r2SCAN meta-GGA gives Ca5 O6 V1 (space group C2/m, no. 12) a shear modulus of 86 GPa and a Young's modulus of 211 GPa.

r2SCAN+rVV10 predicts that In3 La1 (space group Pm$\bar{3}$m, no. 221) has a shear modulus of 32 GPa and a Young's modulus of 82 GPa.

r2SCAN+rVV10 gives orthorhombic lanthanum scandium oxide a shear modulus of 88 GPa and a Young's modulus of 225 GPa.

r2SCAN meta-GGA predicts that Ba2 La1 O3 (space group Immm, no. 71) has a shear modulus of 45 GPa and a Young's modulus of 115 GPa.

r2SCAN meta-GGA predicts that SrInAlTe4 (space group P4/nbm) has a shear modulus of 14 GPa and a Young's modulus of 36 GPa.

r2SCAN meta-GGA gives Ca3 Mg2 Zn9 (space group Immm, no. 71) a shear modulus of 34 GPa and a Young's modulus of 84 GPa.

r2SCAN+U predicts that Ca1 Co1 F6 (space group R$\bar{3}$, no. 148) has a shear modulus of 18 GPa and a Young's modulus of 43 GPa.

r2SCAN+rVV10 gives Ge2 O7 Sr3 (space group I4/mmm, no. 139) a shear modulus of 98 GPa and a Young's modulus of 244 GPa.

DFT (PBEsol) gives Hg1 Mg2 (space group Pnma, no. 62) a shear modulus of 18 GPa and a Young's modulus of 49 GPa.

r2SCAN meta-GGA gives CuHgTeI (space group Pmma) a shear modulus of 11 GPa and a Young's modulus of 30 GPa.

r2SCAN meta-GGA predicts that Al3 Cu1 Nd1 (space group I4mm, no. 107) has a shear modulus of 59 GPa and a Young's modulus of 146 GPa.

r2SCAN meta-GGA predicts that Co4 Fe3 Ga1 (space group P4/mmm, no. 123) has a shear modulus of 115 GPa and a Young's modulus of 291 GPa.